Simulation summary

r2SCAN+rVV10 predicts that Cu_2 on Si(100)-(2×1) fully terminated by Cl at one Cl per dimer atom (remark: this method missed its lab check; reactions weren't searched for, so a lower one may exist) has a ΔE (surface-bond-breaking vs lowest-energy intact configuration) of -1.17 eV. r2SCAN+rVV10 gives a 4-atom Co cluster on α-cristobalite SiO2(101) with 4.9 F per nm² (remark: this method missed its lab check; reactions weren't searched for, so a lower one may exist) a ΔE (surface-bond-breaking vs lowest-energy intact configuration) of -0.55 eV. PBEsol gives Ta_4/c-TaN(100) (clean surface, distorted cubic substrate) (remark: a soft, vacancy-free slab, unlike the real crystal; the same calculation in r2SCAN+rVV10 missed its lab check; reactions weren't searched for, so a lower one may exist) a ΔE (surface-bond-breaking vs lowest-energy intact configuration) of -0.57 eV. r2SCAN+rVV10 predicts that a 2-atom iridium cluster supported on monolayer PtSe₂ in the 1T phase (remark: this method missed its lab check; reactions weren't searched for, so a lower one may exist) has a ΔE (surface-bond-breaking vs lowest-energy intact configuration) of -1.83 eV.